DFT results

| formula | symmetry | system | theory | remark | surface energy per unit area [J m⁻²] |
|---|---|---|---|---|---|
| (010)-oriented CdInAsS surface | Pmn21 | - | r2SCAN | - | 0.4 |
| Ac3InS6 | Cmc21 | (131) surface | r2SCAN+rVV10 | - | 0.7 |
| (010)-oriented Ho6BeS5 surface | C2/m | - | r2SCAN | - | 1.1 |
| (100)-oriented Ba2HfTiO6 surface | Fm-3m | - | r2SCAN | - | 1.2 |
| (111)-oriented NaIn2Ga surface | P4/mmm | - | r2SCAN+rVV10 | perhaps lowered by a distortion | 0.5 |
| (101)-oriented Zn3SeS2 surface | Cc | - | r2SCAN | - | 0.5 |
| NiGeTeO6 | P42nm | (210) surface | r2SCAN+U | may be polar | 1.4 |
| (012)-oriented Gd2Cu2As3O surface | P21/m | - | r2SCAN | - | 1.0 |
| (102)-oriented Nb5Si3 surface | I4/mcm | - | r2SCAN | - | 2.5 |
| (121)-oriented Zr5Ni4Al surface | P4/m | NSP calculation | r2SCAN | - | 1.9 |
| Nb5Bi | Cmmm | (010) surface | r2SCAN | - | 1.5 |
| (100)-oriented ordered CdTe0.75Se0.25 surface | Pmm2 | - | r2SCAN | - | 0.3 |
| (10-11)-oriented Fe3Ni13 surface | P-6m2 | - | r2SCAN | - | 2.4 |
| (010)-oriented Cu2SnSe2S surface | Cmc21 | - | r2SCAN | - | 0.3 |
| (010)-oriented TaZnAl surface | Cmcm | - | r2SCAN | - | 2.2 |
| (101)-oriented SbAsSe3 surface | Pnma | - | r2SCAN+rVV10 | - | 0.2 |
| (01-15)-oriented Zr2AsTe surface | R3m | - | r2SCAN | - | 0.6 |
| (110)-oriented MoNi8 surface | I4/mmm | - | r2SCAN | - | 2.4 |
| Fe7Ge | Fm-3m | (100) surface | r2SCAN | - | 2.2 |
| (010)-oriented orthorhombic CaHfO3 surface | Pnma | - | r2SCAN+rVV10 | - | 1.6 |
| (001)-oriented ScTaGe surface | P4/nmm | - | r2SCAN+rVV10 | - | 1.3 |
| (010)-oriented Zr2Be2Tl surface | Cmmm | - | r2SCAN | - | 1.6 |
| (120)-oriented wurtzite-derived ZnTiN2 surface | - | - | r2SCAN | - | 1.8 |
| (104)-oriented LaHf2Ir2 surface | I4/mmm | - | r2SCAN | - | 1.6 |